When K<sub>4</sub>Ag<sub>2</sub>SbAs (Amm2, #38) is calculated with DFT-HSE06 (remark: doubtful: it includes the strain energy of another functional's geometry), the excess enthalpy over a mechanical mixture of Cmcm K<sub>2</sub>AgAs and Cmcm K<sub>2</sub>AgSb is 3.082 meV atom⁻¹.